{"compound": "Zr6Ru2Li3Zn", "space_group": "I4mm", "method": "r²SCAN", "transverse sound velocity vt of the polycrystalline aggregate [km s⁻¹]": 2.480, "θD from elastic constants [K]": 314.4}
{"compound": "Y5ScRh3Pd3", "space_group": "Imm2", "method": "PET-MAD-S 1.6 (machine-learned potential)", "transverse sound velocity vt of the polycrystalline aggregate [km s⁻¹]": 2.102, "θD from elastic constants [K]": 258.3}
{"compound": "ordered Zn0.2Cd0.4Hg0.4Se0.4Te0.6", "space_group": "Cm", "method": "PET-OMAD-S (machine-learned potential)", "transverse sound velocity vt of the polycrystalline aggregate [km s⁻¹]": 1.501, "θD from elastic constants [K]": 160.7}
{"compound": "HfTi2Ir2PdZnIn2", "space_group": "Amm2", "method": "PET-MAD-S 1.6 (machine-learned potential)", "transverse sound velocity vt of the polycrystalline aggregate [km s⁻¹]": 2.322, "θD from elastic constants [K]": 300.3}